DFT results

[MACE-MPA-0 (machine-learned potential)] Ta2CB (P-6m2): energy of formation = -0.26 eV/atom
[mBEEF] PbK₂Cl₆ (P-3m1, No. 164): energy of formation = -1.47 eV/atom